{"formula": "Pc Ag₂ZnSiS₄(010) with a Fm-3m BaSe(100) overlayer", "xc": "r2SCAN+rVV10 with HSE06 band edges", "valence band lineup (film measured from the substrate) [eV]": 0.616, "conduction band lineup (film measured from the substrate) [eV]": 0.303}
{"formula": "I-42d CuGaTe2(110) on P4mm BaTiO3(100)", "xc": "r2SCAN+rVV10 with HSE06 band edges", "valence band lineup (film measured from the substrate) [eV]": 2.58, "conduction band lineup (film measured from the substrate) [eV]": 0.494}